Formula; Symmetry; lab value; Functional; Remark; Result
AgC4PN4F2; Pbcm, No. 57; -; r²SCAN; -; formation energy per atom -0.08 eV atom⁻¹
GaS2; P-1, No. 2; -; r2SCAN + SOC; -; "spin splitting ΔEVB 0.00 meV; VB spin-splitting coefficient α 0.00 eV Å; CB spin splitting 0.00 meV; conduction-band spin-splitting coefficient α 0.00 eV Å"
Au5Pd6Ta; Cmmm, No. 65; -; r²SCAN; -; Fermi-level DOS including spin-orbit effects 0.30 per eV per atom
C14H8MnN8; C2/c; -; r2SCAN+rVV10; -; "Mn-site Vzz 1.90 ×10²¹ V/m²; η of the EFG at Mn 0.19; Mn quadrupolar coupling constant CQ (absolute value) 15.2 MHz; highest Mn NQR frequency 4.51 MHz"
ZnPt4Sc3; P4/mmm, No. 123; -; r²SCAN; metallic, and in good metals electrons carry most of the heat; "Pugh ratio (K/G) 3.00; longitudinal sound velocity vL 4.35 km/s; transverse sound velocity 2.09 km/s; average sound velocity 2.35 km/s; ΘD 273 K; theoretical minimum κL 0.72 W/(m·K)"
MoW2Te6; P3m1, No. 156; -; r2SCAN+rVV10 shifted to the HSE06 gap; -; "refractive index at 589 nm (E ⊥ c) 5.04; RI at 589 nm (along c) 3.69"
Ti4AgS8; F-43m, No. 216; -; r²SCAN; -; "Ag-site Vzz 0.00 ×10²¹ V/m²; Ti-site Vzz 1.04 ×10²¹ V/m²; η of the EFG at Ti 0.00; Ti quadrupolar coupling constant CQ (absolute value) 6.22 MHz; highest Ti NQR frequency 1.33 MHz"
Cd2PbCs2S4; C2/m, No. 12; -; r2SCAN+rVV10; -; energy offset between the first and second valence bands 0.78 eV
PuTh3Cs4S8; R-3m, No. 166; -; r2SCAN+rVV10; -; "occupation n_5f per Pu atom 5.6; EF-referenced center of mass of the occupied Pu 5f partial DOS -0.76 eV; occupation n_3p per S atom 4.7; EF-referenced center of mass of the occupied S 3p partial DOS -4.26 eV"
PaBaLiSe3; P2_1/m, No. 11; -; r2SCAN+rVV10; -; atomic volume 27.4 A^3/atom
NiRb3O3; C2/m, No. 12; -; r2SCAN+U; -; mean local plus induced spin moment per Ni atom 3 μB
Tl2TcOF5; Fmm2; -; r2SCAN+rVV10; -; "site-projected magnetic moment of Tc 0.93 μB; site-projected magnetic moment of O 0.07 μB"
BaMg(CO3)2 (barium magnesium carbonate); R-3, No. 148; "BaMg(CO3)2 (norsethite): refractive index 1.519 (at 589 nm, along c); BaMg(CO3)2 (norsethite, R32): refractive index 1.694 (at 589 nm, in the basal plane)"; r2SCAN shifted to the HSE06 gap; -; "refractive index at 589 nm (E ⊥ c) 1.71; RI at 589 nm (along c) 1.54"
CuZn2F8; C2/m; -; r²SCAN; -; net magnetic moment μ 0.09 μB/atom
Zn5NiTi4; P4/mmm, No. 123; -; r²SCAN; -; "wavelength of the reflectance dip 510 nm; dip reflectance 47 %"
PtPd2Mg8; Immm, No. 71; -; r²SCAN; -; "interband part of Im ε(ω) at a photon energy of 0.5 eV 107; interband part of Im ε(ω) at a photon energy of 0.75 eV 75; interband part of Im ε(ω) at a photon energy of 1 eV 42; interband part of Im ε(ω) at a photon energy of 1.25 eV 27; interband part of Im ε(ω) at a photon energy of 1.5 eV 16; interband part of Im ε(ω) at a photon energy of 2 eV 6.9"
CuCsO; Cmcm, No. 63; -; r2SCAN+rVV10; -; bulk modulus 24 GPa
SnRb2S3; C2/m, No. 12; -; r2SCAN+rVV10; -; "occupation n_4p per Rb atom 6.0; occupied Rb 4p band centre relative to the VBM -9.73 eV; occupation n_5s per Sn atom 1.1; occupied Sn 5s band centre relative to the VBM -7.72 eV; occupation n_5p per Sn atom 2.0; occupation n_3p per S atom 4.9"
Al12Re; Im-3, No. 204; -; r²SCAN; -; "Re-site Vzz 0.00 ×10²¹ V/m²; Al-site Vzz -1.59 ×10²¹ V/m²; η of the EFG at Al 0.83; Al quadrupolar coupling constant CQ (absolute value) 5.62 MHz; highest Al NQR frequency 1.53 MHz"
CrBa3N3; P6_3/m, No. 176; -; r²SCAN; -; "Re(ε) at 633 nm 6.8; imaginary part of the dielectric constant at a wavelength of 633 nm 3.2"
PtLi2H2; Immm, No. 71; -; r²SCAN; -; "colour parameter L* 83; a* (CIELAB colour) -2; b* (CIELAB color) 5; chroma C* 5"
ThCs2I8; C2/m, No. 12; -; r2SCAN+rVV10; -; occupied I 5p band centre relative to the VBM -1.55 eV
Y6AsTe5; C2/m; -; r2SCAN+rVV10; -; "EF-referenced center of mass of the occupied Te 5s partial DOS -12.77 eV; occupation n_5p per Te atom 4.6; EF-referenced center of mass of the occupied Te 5p partial DOS -4.43 eV"
RbNaPdF6; P312; -; r²SCAN; -; atomic volume 18.1 A^3/atom